Q: What does AM05 give for CO2 (space group C2) (-3% biaxial strain in the (001) plane, other dimensions held)?
A: The theoretical smallest direct gap is 7.962 eV.

Task: estimate the PBEsol result for Au2ZnSiS4 (space group I-42m) (remark: doubtful: the gap is so narrow that the bands may be inverted).
Answer: hole mass (harmonic mean over directions) 0.168 m_e